Simulation summary

| crystal | method | specific resistance [fΩ m²] |
|---|---|---|
| (11-23) grain boundary in Ru with interstitial S at site 2 and substitutional S at the tight site | LDA (SIESTA, unrelaxed, minimal basis) | 0.6325 |
| Σ = 17 (223) CSL boundary in copper whose loose site and tight site are each occupied by a substitutional sulfur impurity | LDA (SIESTA, on a learned potential's structure, single-ζ) | 0.8286 |
| Σ13(320) Mo grain boundary with S substituted at both the loose and tight sites | LDA (SIESTA, on a learned potential's structure, basis: double-ζ polarised, mesh ang: 32, reach ang: 12, transmission mesh ang: 130) | 0.9421 |
| Ru (10-15) GB containing a vacancy at its loose site | r2SCAN (CP2K, on a learned potential's structure) | 0.7674 |